We ran hybrid DFT (HSE06) on a vacancy of Al next to a vacancy of O in θ-Al2O3 [C2/m] (charge 0, spin 1/2, on the Al site with 4 O at a mean 1.77 Å and the O site with 3 Al at a mean 1.83 Å, about Cs symmetry, nucleus: Al with 4 O at 1.75 to 1.80 Å, 4.32 Å from the atom with the most spin, mean of 2 alike) (remark: the isotropic part lacks core polarization) and found that its smallest-magnitude principal value of the ²⁷Al hyperfine tensor is 0.24 MHz, its principal ²⁷Al hyperfine coupling of second-largest magnitude is 0.30 MHz and its ²⁷Al principal hyperfine constant A_ii (largest in magnitude) is 1.25 MHz.